Computed values

[DFT-HSE06] Cu₂CdSnTe₄ (I-42m), +0.75% [100] uniaxial strain: V/N = 31 Å³/atom
[PBEsol+SOC] tricobalt nitride (P-6m2): net magnetization = 0.9 μB/atom